Simulation summary

formula & symmetry & case & functional & density of states N(E) averaged over approximately E$_{F}$ ± 0.4 eV [states/eV per atom] \\
\hline
TiTa$_{2}$C$_{2}$ & #15 & N$_{\mathrm{C}}$, site fraction 1/12 & r²SCAN & 0.474 \\
Zr$_{3}$PdNi$_{3}$As$_{4}$ & #6 & neutral V$_{\mathrm{As}}$ (next to 2 Ni, 2 Pd and 3 Zr), calculated in a cell of 33 atoms & DFT-LDA & 0.495 \\
La$_{3}$YTe$_{4}$O$_{4}$ & #5 & - & r2SCAN+rVV10 & 0.180 \\
GeSi$_{4}$C$_{2}$ & #8 & neutral V$_{\mathrm{Si}}$ (site 7 of 8), calculated in a cell of 42 atoms & HSE & 0.115 \\